DFT (r2SCAN) run on Nb4AlC3 MAX phase, lithium atom occupying a niobium lattice site (Li_Nb) (3-fold site), 12.5% Li-doped (remark: doubtful) finished: average distance from the dopant site to its 3 nearest neighbors = 2.172 Å
DFT (r2SCAN) run on Ag2S3 (Fdd2), copper atom occupying a silver lattice site (Cu_Ag), 1/12 substitution finished: average distance from the dopant site to its 3 nearest neighbors = 2.231 Å, ΔV_atom/V_atom = -6.094 %
DFT (r2SCAN) run on ZrWN2 (P-6), hafnium atom occupying a zirconium lattice site (Hf_Zr) (3-fold site), 16.7% Hf-doped (remark: doubtful: two programs disagree under PBEsol) finished: average distance from the dopant site to its 3 nearest neighbors = 2.101 Å
DFT (r2SCAN) run on CuMoO4-III (P-1), chlorine atom occupying an oxygen lattice site (Cl_O) (next to 1 Cu and 2 Mo), 6.25% Cl-doped (remark: not the ground state) finished: average distance from the dopant site to its 3 nearest neighbors = 2.541 Å, ΔV_atom/V_atom = 30.82 %